Calculated properties

Ba2GaO4 in I4/mmm
functional: HSEsol
electronic DOS in a window of about ±0.2 eV centered on the Fermi energy: 0.753 states/eV per atom

titanium ruthenium zinc germanide (TiRu$_4$Zn$_2$Ge) in P4/mmm
functional: rSCAN
electronic DOS in a window of about ±0.2 eV centered on the Fermi energy: 0.876 states/eV per atom

Pd6GeSi2 in P-6
functional: vdW-DF-C09
electronic DOS in a window of about ±0.2 eV centered on the Fermi energy: 0.212 states/eV per atom

Ag, +3% (111) biaxial strain
functional: LDA
electronic DOS in a window of about ±0.2 eV centered on the Fermi energy: 0.274 states/eV per atom
average v$_F$: 13.95 10⁵ m/s
direction-averaged ω$_p$: 8.941 eV
Drude plasma frequency for light polarized in the basal plane: 8.876 eV
bare c-axis plasma frequency ω$_p$,c: 9.070 eV
⟨ρλ⟩ (orientational average): 8.742 10⁻¹⁶ Ω m²
lab value: unstrained Ag (Fm-3m): plasma energy 9 eV, plasma energy 9.1 eV (Drude, interband term separate)

Pt3In2Cu in P-3m1, on the lattice of Pt3Ag2Cu
functional: GGA-PBEsol
electronic DOS in a window of about ±0.2 eV centered on the Fermi energy: 0.539 states/eV per atom
direction-averaged ω$_p$: 6.659 eV
Drude plasma frequency for light polarized in the basal plane: 6.370 eV
bare c-axis plasma frequency ω$_p$,c: 7.202 eV
⟨ρλ⟩ (orientational average): 8.765 10⁻¹⁶ Ω m²
ρλ perpendicular to the c-axis: 8.761 10⁻¹⁶ Ω m²

hafnium chromium nitride (HfCr$_2$N) in P4/nmm
functional: HSE
electronic DOS in a window of about ±0.2 eV centered on the Fermi energy: 0.301 states/eV per atom

beta-MoNi$_4$, -3% (001) biaxial strain
functional: r²SCAN
electronic DOS in a window of about ±0.2 eV centered on the Fermi energy: 1.050 states/eV per atom
E(ε) − E(0): 19.71 meV atom⁻¹
⟨σ$_∥$⟩ (tension positive): -9.634 GPa

intermetallic Ti$_2$ZnGa$_3$ in R$\bar{3}$m
functional: LDA
electronic DOS in a window of about ±0.2 eV centered on the Fermi energy: 0.629 states/eV per atom

intermetallic Cu$_3$AlNi$_2$ in P3m1
functional: r²SCAN
electronic DOS in a window of about ±0.2 eV centered on the Fermi energy: 0.656 states/eV per atom
spin polarization around the Fermi energy: -39.64 %
largest atomic spin magnetic moment: 0.575 Bohr magnetons

nickel molybdenum oxide (NiMoO$_3$) in R$\bar{3}$, -2% (0001) biaxial strain
functional: GGA-PBEsol
electronic DOS in a window of about ±0.2 eV centered on the Fermi energy: 0.334 states/eV per atom
spin polarization around the Fermi energy: 38.50 %
largest atomic spin magnetic moment: 1.078 Bohr magnetons
E(ε) − E(0): 7.919 meV atom⁻¹
⟨σ$_∥$⟩ (tension positive): -6.677 GPa

HfZrCu2 in P4mm
functional: LDA
electronic DOS in a window of about ±0.2 eV centered on the Fermi energy: 0.538 states/eV per atom
average v$_F$: 5.050 10⁵ m/s

VTiCN in P4/nmm
functional: GGA-PBEsol
electronic DOS in a window of about ±0.2 eV centered on the Fermi energy: 0.514 states/eV per atom
G$_{VRH}$: 212.7 GPa
Hill-averaged Young's modulus: 517.9 GPa
C$_{11}$: 599.1 GPa
C$_{12}$: 215.5 GPa
C$_{13}$: 128.2 GPa